Computed values

Formula & System & Theory & Result \\
\hline
pristine (10-10) face of AlN & ordered monolayer of the sulfonic acid C10H5F17O3S (R-SO3H → RSO3* + H*, R = 1H,1H,2H,2H-perfluorodecyl, H* on a surface anion), 3.24 molecules/nm², 1 per cell & rev-vdW-DF2 & tail gauche bond count 0 per cell; average number of bonds anchoring the adsorbate to the surface 2 per molecule; average O(molecule)–Al(surface) bond distance 1.89 angstrom \\
bare anatase TiO2(101) & ordered monolayer of the phosphonic acid C6H6F9O3P (R-PO(OH)2 → RPO3H* + H*, R = 1H,1H,2H,2H-perfluorohexyl, H* on a surface anion), 3.45 molecules per nm², 2 per cell & rev-vdW-DF2 & tail gauche bond count 0 per cell; average number of bonds anchoring the adsorbate to the surface 1.5 per molecule; average O(molecule)–Ti(surface) bond distance 2.00 angstrom \\
bare wurtzite ZnO(10-10) & ordered monolayer of the phosphonic acid C12H24F3O3P (R-PO(OH)2 → RPO3H* + H*, R = 12,12,12-trifluorododecyl, H* on a surface anion), 2.98 molecules per nm², 1 per cell & rev-vdW-DF2 & tail gauche bond count 0 per cell; average number of bonds anchoring the adsorbate to the surface 2 per molecule; average O(molecule)–Zn(surface) bond distance 1.95 angstrom \\